{"compound": "Sn₂AgLiCl₆", "space_group": "R3", "method": "HSE06", "calculated bandgap energy [eV]": 4.34}
{"compound": "V₃NbSe₂S₆", "space_group": "Pmm2", "method": "r2SCAN+rVV10", "mean Bader effective charge Q_B of Nb [e]": 1.80, "mean Bader effective charge Q_B of V [e]": 1.45, "mean Bader effective charge Q_B of Se [e]": -0.62, "mean Bader effective charge Q_B of S [e]": -0.82}
{"compound": "PtCa₃Sb₂", "space_group": "Pnma", "method": "r2SCAN+rVV10", "closest Pt–Sb contact distance [Å]": 2.73, "closest Ca–Pt contact distance [Å]": 2.99}
{"compound": "SnK₄As₂F₁₄", "space_group": "P1̄", "method": "r2SCAN shifted to the HSE06 gap", "n(589 nm) at 53° from c": 1.46, "refractive index n at 30° from [100] (λ = 589 nm)": 1.49, "n (λ = 589 nm, E at 37° to b)": 1.52}
{"compound": "Tl₂GeS₃", "space_group": "P1̄", "method": "r2SCAN+rVV10", "shear elastic modulus [GPa]": 8.9, "Young's modulus [GPa]": 23.6, "Poisson's ratio ν": 0.32, "calculated density [g/cc]": 6.06, "bulk modulus under hydrostatic loading [GPa]": 21.3, "elastic anisotropy index Aᵁ": 3.7, "expt.": "density 5.66 g/cm³ (triclinic, directly measured density)"}
{"compound": "CoP", "space_group": "Cmc2₁", "method": "r2SCAN", "density of states at the Fermi level [per eV per atom]": 0.41}
{"compound": "C₁₂H₂₄Br₈Fe₂N₂₄Zn", "space_group": "P3̄", "method": "r2SCAN+rVV10", "ΔE_f [eV/atom]": -0.08}
{"compound": "CoPSe", "space_group": "Pca2₁", "method": "r2SCAN", "electron density-of-states effective mass [m_0]": 2.4, "N_c at room temperature [per cm³]": 9.5e+19, "energy offset of the second conduction band from the first [eV]": 0.02, "hole mass [m_0]": 0.55, "hole density-of-states effective mass [m_0]": 2.0, "N_v at room temperature [per cm³]": 7.1e+19}
{"compound": "ZnPd₇As₂", "space_group": "I4/mmm", "method": "r2SCAN", "mean Bader effective charge Q_B of Pd [e]": -0.13, "mean Bader effective charge Q_B of Zn [e]": 0.57, "mean Bader effective charge Q_B of As [e]": 0.16}
{"compound": "AlCs₃P₂", "space_group": "P2₁/c", "method": "r2SCAN+rVV10", "hole effective mass along the c axis [m_0]": 5.5, "m_h* along b [m_0]": 10}
{"compound": "C₁₅H₁₂N₄O₄S", "space_group": "P1̄", "method": "r2SCAN+rVV10", "electron density-of-states effective mass [m_0]": 15, "N_c at room temperature [per cm³]": 1.4e+21, "energy offset of the second conduction band from the first [eV]": 0.06, "hole mass [m_0]": 40, "hole density-of-states effective mass [m_0]": 14, "N_v at room temperature [per cm³]": 1.4e+21}
{"compound": "Bi₄Ca₁₂N₃S", "space_group": "Im3̄m", "method": "r2SCAN+rVV10", "plasma energy ħω_p [eV]": 2.13, "RMS Fermi velocity [×10⁵ m/s]": 5.26, "electrical resistivity times electron MFP [×10⁻¹⁶ Ω m²]": 57.8}
{"compound": "Fe₂B₂O₅", "space_group": "P1̄", "method": "r2SCAN+U", "elastic tensor component C24 [GPa]": 4.2, "elastic tensor component C25 [GPa]": 7.8, "elastic tensor component C26 [GPa]": -39.3, "elastic tensor component C34 [GPa]": 10.7, "elastic tensor component C35 [GPa]": 29.4, "elastic tensor component C36 [GPa]": -1.5}
{"compound": "AgYSrSe₂S", "space_group": "Cmcm", "method": "HSE06", "calculated bandgap energy [eV]": 2.31}
{"compound": "ordered Ba₂Mg₀.₅Zn₀.₅", "space_group": "P4/mmm", "method": "r2SCAN", "unscreened Drude ħω_p [eV]": 2.63, "unscreened plasma energy (minimum over polarisation directions) [eV]": 1.42, "first (lowest) plasmon energy [eV]": 7.36, "localised surface plasmon Q factor (−ε_1/ε_2) for 633 nm light": 0.63, "solar absorptance of an opaque sample [%]": 44, "luminous transmittance of a 10 nm thick film [%]": 50}
{"compound": "HoAl3C3", "space_group": "P63/mmc", "method": "r2SCAN", "energy separation between the two highest valence bands [eV]": 0.21}